Simulation summary

Formula; Space group; Case; Theory; Remark; Formation energy per atom [eV atom⁻¹]
RuAl2B6; R-3m, No. 166; R-3m ordering, 58% unlike pairs; PBE; -; 0.00
Mo5TiN6; P-3m1, No. 164; -; LDA; doubtful: it includes the strain energy of another functional's geometry; -0.76
Ca5Cl2Br8; P4/n; -; PBE; doubtful: it includes the strain energy of another functional's geometry; -2.14
IrNiGe; P6_3/mmc, No. 194; -; PBE; doubtful: it includes the strain energy of another functional's geometry; -0.15
BAl2As2Sb; Cm, No. 8; -; PBEsol; -; 0.02
ordered Nb0.75Ta0.25O2; Cmmm, No. 65; -; PBEsol; -; -2.62
Er2Fe8Co13B6; Fm-3m; -; PBE; -; -0.18
ReFePt2; Pmmm, No. 47; -; PBEsol; "not the ground state; doubtful: it includes the strain energy of another functional's geometry"; -0.05
NaAuAs; P6_3/mmc, No. 194; -; PBE; -; -0.30
La2CrAlO6; R-3, No. 148; -; PBE; -; -3.05
ordered Si1.5Ge0.5C; P3m1, No. 156; -; rSCAN; doubtful: it includes the strain energy of another functional's geometry; 0.20
K2CoF5; C2/m, No. 12; -; PBE+U; -; -2.71